hexagonal 2H-MoTe₂ (P63/mmc) with Mo sites 2% occupied by V (2.6×10²⁰ dopants/cm³), neutral dopants periodically arranged in the layered bulk, cell fixed to the undoped r2SCAN+rVV10 one, spin-orbit interaction omitted by LAK on r2SCAN+rVV10 geometries (remark: not checked against measurements) → share of the conduction band edge on V 1.4 %, spin splitting of the conduction band edge (minority minus majority) 0.007 eV
gas-phase insertion TaH3Cp2 + SiF2 → TaH2(SiHF2)Cp2 by ωB97M-V//ωB97X-D3(BJ) (remark: this method missed its lab check on transition metals' reaction enthalpies) → reaction enthalpy at 298 K -189.7 kJ/mol, Gibbs energy of reaction at 100 °C and 1 bar -123.4 kJ/mol, Gibbs energy of reaction at 200 °C and 1 bar -105.5 kJ/mol, Gibbs energy of reaction at 300 °C and 1 bar -87.7 kJ/mol, Gibbs energy of reaction at 400 °C and 1 bar -70.2 kJ/mol
clean h-La₂O₃(0001) surface, C atom (in C4F3; bonded to 2 C and F) of reacted hexafluorobutadiene (split into 3 × F (on La) and C4F3 (on La and O)), coverage = 0.83/nm2 by r2SCAN+rVV10 (remark: other products may be lower) → shortest bond length C-C 1.30 Å, longest bond length C-C 1.46 Å, bond length C-F 1.36 Å, height above the adsorbate-free surface's top heavy atom 3.0 Å
amorphous InGaZnO₄ generated with a cooling rate of 3 K/ps, Zn atom (neighbours O at 1.90, 1.94 and 2.07 Å; H at 1.74 Å; nearest metal Ga at 3.18 Å; 1.74 Å from the defect) at an O vacancy holding one H (charge +1; as H on metal; the missing O was bonded to 1 In, 1 Ga and 1 Zn; nearest metals Zn at 1.8 Å, In at 2.0 Å, Ga at 2.5 Å, Ga at 3.3 Å and In at 3.7 Å) by LAK ΔSCF on r2SCAN geometries (remark: not checked against measurements; a learned potential made the glass; without the cell's charged background, about 0.2 eV higher per unit of positive charge) → core-level Zn 2p binding-energy shift (relative to its element's mean in the defect-free film) 0.50 eV
CaTiO₃-based perovskite alloy with 4 La on the Ca sublattice and 4 Sc on the Ti sublattice per 8 formula units, P1, one SQS, σ_ij = 0, pseudocubic frame with a ≤ b ≤ c by PBEsol on r2SCAN+rVV10 geometries (remark: this method missed its lab check) → optical permittivity along a 5.40, optical permittivity along b 5.42, optical permittivity along c 5.46
amorphous Ga-Zn mixed oxide with a molar Ga-to-Zn ratio of 1:1, O atom (neighbours Ga at 1.81 Å (which has 4 O), Zn at 1.88 Å (4 O), Zn at 1.96 Å (4 O)), defect-free, melt-quenched sample 5, broadened by 1 eV, energy scale aligned to the experimental peak of ZnO by r2SCAN with a full core hole (remark: not checked against measurements; a learned potential made the glass) → peak cross-section of the O K-edge absorption (the only peak) 1.16 Mb
amorphous Ta₂O₅ surface with a coverage of 4.7 OH/nm², etch step *Ta + *OH + HF(g) + NH3(g) → *Ta-F + H2O(g) + NH3(g) (HF turning OH into H2O, with NH3 as the proton's relay), at a site with one Ta that starts bonded to O at 1.88, O at 1.89, O at 1.90, O at 1.91 and O at 2.05 Å, 1.27 nm² cell by RPBE//r2SCAN+rVV10 (remark: not checked against measurements; a better way to the gas may need less; a higher saddle may lie on the way; one patch of a glass that a learned potential made; the saddle covers only a later part of the step; the surface is metastable, as it has a lower form) → overall barrier (largest rise from any state to a later one, desorption included) 0.71 eV
zinc-blende GaAs (F-43m), N on As's site next to a vacancy of As, net spin 0 μB at charge +1 and 1 μB at charge 0 by HISS (remark: one charge is never the lowest (negative U); such values missed their lab check) → relaxation energy (charge +1, from the geometry of charge 0) 0.56 eV, Huang Rhys factor (charge +1, from the geometry of charge 0) 35, effective phonon energy (charge +1, along the +1/0 configuration coordinate) 16 meV, relaxation energy (charge 0, from the geometry of charge +1) 0.57 eV, Huang Rhys factor (charge 0, from the geometry of charge +1) 35, effective phonon energy (charge 0, along the +1/0 configuration coordinate) 16 meV
third intermediate in the aqueous cleavage of the Si-O bond of Si(NH2)2(OH)-OSiH3 (a cluster model of silicon oxynitride) by H2F3⁻, 3 further explicit waters, etchant at 1 mol/L, associative path; at this point: adduct by ωB97M-V/SMD//B3LYP-D4 → Si-O Wiberg bond order (bond to the leaving group) 0.60, intrinsic atomic orbital charge on the central Si 1.86 e, intrinsic atomic orbital charge on the leaving O -1.03 e
α-cristobalite SiO₂(101) slab with 4.9 single Si–OH groups per square nanometer of surface, reaction Zn-O-H* + ZnEt2 → Zn-O-ZnEt* + C2H6 (next cycle's ligand exchange; following O-H* + ZnMe2 → O-ZnMe* + CH4 and then O-ZnMe* + H2O → O-Zn(OH)* + CH4; the grafted Zn is bonded to one O and one OH of the surface), slab area 1.63 nm² per cell by HSE06-D3(BJ)//r2SCAN+rVV10 (remark: the reference surface relaxed to a lower form) → calculated gap of the thin slab with its surface states (before the step) 6.88 eV, highest occupied level of the slab (before the step, relative to vacuum) -8.47 eV, lowest unoccupied level of the slab (before the step, relative to vacuum) -1.59 eV, calculated gap of the thin slab with its surface states (at the transition state) 4.86 eV, calculated gap of the thin slab with its surface states (after the step, with any gaseous product gone) 5.68 eV, highest occupied level of the slab (after the step, with any gaseous product gone, relative to vacuum) -7.21 eV
Ge(100)-(2×1), with one SH and one H on each dimer, and every SH on the same side of the row, band of the Hf-Cl stretch of Cl bonded to Hf (the lower in wavenumber of 2 such; one mode per cell) at the reacting site after the step S-H* + HfCl4 → S-HfCl3* + HCl, 1.3 nm² cell by r2SCAN+rVV10 (remark: the product may have lower forms) → mean length of the stretching bonds 2.390 Å, Cartesian force constant between the bond's two atoms (along the bond) 9.6 eV/Å², share of the named motion in the band 75 %
inward migration of atomic hydrogen at the (100) surface of tungsten, 1.2 H atoms/nm², from the lowest-energy site within 2.15 Å below the surface to the lowest-energy site at a depth of 2.15–4.3 Å by r2SCAN+rVV10 on rescaled rev-vdW-DF2 geometries (remark: the same calculation in rev-vdW-DF2 missed its lab check) → overall barrier (without zero-point energy) 0.46 eV
Si₃₀C₁₀O₅₅H₃₀ supercell representing OSG (SiCOH) with 1 terminal methyl per 3 Si, reaction Si-CH3 + HBr → Si-Br + CH4 of one molecule with one Si-CH3 bond, 1.84 Å bond selected for a low-energy activated complex, first shell of 3 O and 1 C for the attacked Si, 3 H and 1 Si for the leaving C, Si–C–neighbor angles 111°, 111°, 111° by r2SCAN+rVV10 (remark: this method missed its lab check on reaction energies; the glass is a bond-switching model) → reaction energy (from the free gas and the empty glass, with the by-product removed to the gas, negative if favourable) -0.98 eV
anatase TiO2 (I41/amd), F on O's site next to Mg on Ti's site, charge 0, spin 1/2, about C2v symmetry, nucleus: F with 1 Mg at 2.08 Å and 2 Ti at 2.08 Å, part of the defect, 4.25 Å from the atom with the most spin by HSE (remark: this charge is never the stable one) → net spin on the atom (in its Voronoi cell) 0.000 electrons
the reaction Ta(CH3O)4(NH3)* → Ta(CH3O)3(NH3)* + CH3O* on N-terminated ε-TaN(10-11) by optB88-vdW//rev-vdW-DF2 (remark: the same calculation in rev-vdW-DF2 missed its lab check; the barrier may be too low, as DFT didn't follow the whole path) → activation barrier from the adsorbed reactant 0.36 eV
gaseous P(NH2)(NHtBu)2, name: aminobis(tert-butylamino)phosphine by ωB97M-V//ωB97X-D3(BJ) → N 2p share of the orbital emptied by vertical ionization 37 %, P 3p share of the orbital emptied by vertical ionization 35 %, P 3s share of the orbital emptied by vertical ionization 14 %, H 1s share of the orbital emptied by vertical ionization 6 %, root-mean-square radius of the orbital emptied by vertical ionization 1.9 Å
amorphous In-Zn oxide (In:Zn = 1:5), Zn atom (bonded to 5 O; 3.57 Å from the defect) at an O vacancy (charge 0; the missing O was bonded to 1 In and 3 Zn; nearest metals Zn at 1.6 Å, Zn at 2.1 Å, Zn at 2.3 Å, In at 2.6 Å and Zn at 3.3 Å) by r²SCAN (remark: such values missed their lab check; a learned potential made the glass) → quadrupole coupling C_Q of ⁶⁷Zn 8.4 MHz, field-gradient asymmetry η 0.78
a free-standing (110) film of 6 cation layers cut from rutile (P42/mnm) TiO2, 2×1 cell, bare, doped with 2 In for Ti and 1 O vacancy per 38 Å² cell, dopants in the second cation layer by one-shot HSE06 on r2SCAN+rVV10 orbitals and geometries (remark: not checked against measurements; the k-mesh can miss a band edge) → ionisation energy (face near the dopants) 7.93 eV, ionisation energy (far face) 8.28 eV
nickel silicide (NiSi) (Pnma), Pt-O complex (substitutional Pt and off-center substitutional O on two Ni sites), MnP structure, supercell of 96 lattice sites, interatomic distance 3.40 Å, site-to-site distance 4.18 Å, 1 shared host neighbour(s), O bonded to 3 Si by r²SCAN (remark: not checked against measurements; may include binding to the vacancy beside O; the interaction reaches far, so further shells and periodic images may matter) → binding energy (positive if they attract) 0.125 eV
amorphous In-Ga-Zn-O (In:Ga:Zn = 3:1:1), O atom (bonded to 3 In at 2.07 to 2.10 Å), quenched sample no. 5, free of defects by r²SCAN (remark: such values missed their lab check; a learned potential made the glass) → quadrupole coupling C_Q of ¹⁷O 3.91 MHz, field-gradient asymmetry η 0.50
clean (101̄0) facet of GaN, ordered monolayer of the sulfonic acid C18H38O3S (R-SO3H → RSO3* + H*, R = octadecyl, H* on a surface anion), surface density 4.06 molecules per nm², 2 in each cell by rev-vdW-DF2 (remark: not checked against measurements) → reaction energy per molecule (from the uncoated surface and the gas, negative if favourable) -4.89 eV, reaction energy per area (from the uncoated surface and the gas, negative if favourable) -19.8 eV/nm²
the gas-phase abstraction Ru(CH2CHCH2)2(cod) + H → Ru(cyclo[CH2CH2CHCHCH2CHCHCH])(CH2CHCH2)2 + H2, cod: 1,5-cyclooctadiene by ωB97X-D3(BJ) → activation entropy at 298 K and 1 bar (from separated reactants, doublet path) -90.2 J/(mol K), zero-point contribution to the activation enthalpy (from separated reactants, doublet path) -6.8 kJ/mol
Ge dangling bond (backed by three Si) with added OH near the interface of SiO2 on relaxed Si0.75Ge0.25(001), d_int = 0.6 Å (in Si₀.₇₅Ge₀.₂₅, from interface #2) by r²SCAN (remark: one site in one model; the site was built around H, so may be tight; a lower structure may be missing; not checked against measurements) → passivation reaction energy (negative if exothermic) exchanging atoms with O2 molecules and H2 molecules (Fermi level at mid-gap of Si0.75Ge0.25) -3.03 eV, passivation reaction energy (negative if exothermic) from H2O, releasing 1/2 H2 (Fermi level at mid-gap of Si0.75Ge0.25) -0.55 eV
hydroxylated α-Al₂O₃(0001) surface with 15.3 bridging OH groups per nm², O atom (in a molecule with no bond to the surface; bonded to H and C; donating an H bond to O) of intact adsorbed tBuCOOH, coverage = 0.73/nm2 by PBEsol ΔSCF on r2SCAN+rVV10 geometries (remark: not checked against measurements) → core-level O 1s binding-energy shift (relative to O bonded to H and C in gaseous tBuCOOH) -2.48 eV
homogeneous gas-phase silylation step GeH₄ + Si₂Cl₆ → GeH₃SiCl₃ + SiHCl₃ by r2SCAN-D4//ωB97X-D3(BJ) (remark: not checked against measurements) → activation enthalpy at 298 K (from separated reactants, singlet path) 261.4 kJ/mol
wurtzite AlN (P63mc), Y on Al's site next to interstitial N, charge +1, spin 1, about C1 symmetry, nucleus: Al with 5 N at 1.85 to 2.30 Å, 2.3 Å from the atom with the most spin by DD-PBE0 on HSE06 geometries (remark: the isotropic part lacks core polarization) → isotropic ²⁷Al hyperfine coupling a 4.72 MHz, axial ²⁷Al hyperfine coupling b (A∥ = a + 2b) 2.27 MHz
[Sn(C₂H₈N₂)(OH)]⁺ cation in water, distorted trigonal pyramidal, singlet, ligand bound by 2 amine N; ligand, in any protonation state: ethylenediamine by B3LYP-D4/C-PCM with no outer waters → bond length from Sn to the ligand's amine N 2.347 Å, bond length from Sn to hydroxide 2.080 Å
cubic BN, complex of a B vacancy defect and Zr incorporated on the B sublattice, lowest-energy state along the hop path by HSE (remark: not checked against measurements) → relaxation volume (charge -2, Fermi level at the valence band top) 16.4 Å³, relaxation volume (charge -2, Fermi level at the conduction band bottom) 15.3 Å³
gaseous PhEt, name: ethylbenzene by G0W0@ωB97X-D3(BJ)//ωB97X-D3(BJ) (remark: not checked against measurements) → binding energy of occupied level 14 (counted from the highest, with levels of like energy grouped) 20.7 eV, binding energy of occupied level 15 (counted from the highest, with levels of like energy grouped) 23.2 eV, binding energy of occupied level 16 (counted from the highest, with levels of like energy grouped) 24.7 eV, binding energy of occupied level 17 (counted from the highest, with levels of like energy grouped) 26.5 eV
isolated slab with 6 metal-atom layers built from bulk P42/nmc Hf₀.₅Zr₀.₅O₂ in the (110) orientation, orientation given in the axes of a 3.6 × 3.6 × 5.2 Å cell, Hf planes alternating with Zr planes, 3 H₂O per surface, in-plane cell area 26 Å² by PBEsol on r2SCAN+rVV10 geometries (remark: the same calculation in r2SCAN+rVV10 missed its lab check; the bare film is only metastable) → energy change from the bare film (per H2O taken up, negative if favorable) -1.374 eV
non-polar orthorhombic (Pbcn) HfO2 with Se on 3.12% of the anion sites, unstrained Hf₃₂O₆₂Se₂ supercell by r²SCAN (remark: not checked against measurements) → shortest edge of the pseudocubic cell 4.965 Å, middle edge of the pseudocubic cell 5.247 Å, longest edge of the pseudocubic cell 5.756 Å
N_O near the a-HfO₂/a-InGaZn₄O₇ interface, a-InGaZn₄O₇ side, 0.2 Å from interface 2, local coordination 2 Hf + 1 Zn by r²SCAN (remark: one site in one model; a metastable level in HSE06; the glass itself may hold the carrier; the same calculation in HSE06 missed its lab check) → transition level above valence band of amorphous InGaZn4O7 (+2/+1) 1.21 eV